Calculated properties

- B32 LiCd: PET-OMAD-S (machine-learned potential) lowest optical phonon at the zone centre (negative if imaginary) 119.8 cm⁻¹
- HfRuTi2O8 [P2]: PET-OMat-S (machine-learned potential) lowest optical phonon at the zone centre (negative if imaginary) 109.7 cm⁻¹
- zinc-blende ZnS, -1.6% uniaxial strain along [001]: PET-OMAD-S (machine-learned potential) lowest optical phonon at the zone centre (negative if imaginary) 277.9 cm⁻¹
- GeSi7 [P-4m2], -2% biaxial strain in the (001) plane: GFN1-xTB (tight binding) lowest optical phonon at the zone centre (negative if imaginary) 85.84 cm⁻¹
- NbVMoO8 [Cm]: PET-OMat-S (machine-learned potential) lowest optical phonon at the zone centre (negative if imaginary) -184.6 cm⁻¹
- FeSi-type CoSi: GFN1-xTB (tight binding) lowest optical phonon at the zone centre (negative if imaginary) 166.8 cm⁻¹
- CrSeO4 [C2/c]: SevenNet-l3i5 (machine-learned potential) lowest optical phonon at the zone centre (negative if imaginary) 83.11 cm⁻¹
- SnSiGe2 [P3m1], +3% biaxial strain in the (0001) plane: PET-OMAD-S (machine-learned potential) lowest optical phonon at the zone centre (negative if imaginary) 54.61 cm⁻¹
- InAlSb2 [P3m1], +1% uniaxial strain along [11-20]: DFT-LDA lowest optical phonon at the zone centre (negative if imaginary) 37.08 cm⁻¹
- Cu2PbGeS4 [I-4], -1.2% biaxial strain in the (001) plane: GGA-PBEsol lowest optical phonon at the zone centre (negative if imaginary) 29.97 cm⁻¹
- InGaNAs [P3m1]: GGA-PBE lowest optical phonon at the zone centre (negative if imaginary) 47.61 cm⁻¹
- HfZrO4 [P-4m2]: GGA-PBE lowest optical phonon at the zone centre (negative if imaginary) 72.75 cm⁻¹
- hexagonal-diamond Ge [P6_3/mmc], +3% uniaxial strain along [11-20]: PET-OMAD-S (machine-learned potential) lowest optical phonon at the zone centre (negative if imaginary) 58.15 cm⁻¹
- Ga5SbAs6 [Pmm2]: PET-OMAD-S (machine-learned potential) lowest optical phonon at the zone centre (negative if imaginary) 35.38 cm⁻¹
- zinc-blende SiGe [F-43m], +1.2% biaxial strain in the (110) plane: DFT-LDA lowest optical phonon at the zone centre (negative if imaginary) 405.3 cm⁻¹
- Cd2SSe, atomically thin sheet, on the lattice of Sn2SSe: WC lowest optical phonon at the zone centre (negative if imaginary) -107.9 cm⁻¹
- SnSiO4 [Cmmm]: r²SCAN lowest optical phonon at the zone centre (negative if imaginary) 150.2 cm⁻¹, mean electronic relative permittivity 3.742, long-wavelength refractive index (mean over directions) 1.935
- TiTaRu2 [P4/mmm], at 4 GPa: r²SCAN lowest optical phonon at the zone centre (negative if imaginary) 136.1 cm⁻¹
- InGaN2 [R-3m], at 8 GPa: GFN1-xTB (tight binding) lowest optical phonon at the zone centre (negative if imaginary) 116.3 cm⁻¹
- ZnGeN2 [P3m1], on the lattice of ZnSiN2: revPBE lowest optical phonon at the zone centre (negative if imaginary) 105.6 cm⁻¹
- SrO2 [I4/mmm]: PET-OMAD-S (machine-learned potential) lowest optical phonon at the zone centre (negative if imaginary) -27.02 cm⁻¹
- YSc2InN4 [I-4m2], +0.75% biaxial strain in the (001) plane: r²SCAN lowest optical phonon at the zone centre (negative if imaginary) 131.9 cm⁻¹
- ZnHgSeTe [R3m]: MACE-MPA-0 (machine-learned potential) lowest optical phonon at the zone centre (negative if imaginary) 32.46 cm⁻¹
- Sn2N2S [P63/mmc]: GGA-PBEsol lowest optical phonon at the zone centre (negative if imaginary) -35.77 cm⁻¹